Computed values

At the r2SCAN+rVV10 level, Ta(NtBu)(NEt2)3 adsorbed on bare Co(0001) (molecular adsorption, coverage 0.68 nm⁻²) (remark: partly dissociated, with a bond stretched by over 18%) shows a shortest bond from adsorbate Ta to surface Co of 2.60 Å, a shortest bond from adsorbate N to surface Co of 1.98 Å, a largest change in Ta-N bond length on adsorption of 0.407 Å, a largest change in C-N bond length on adsorption of 0.026 Å and a largest change in C-H bond length on adsorption of 0.016 Å.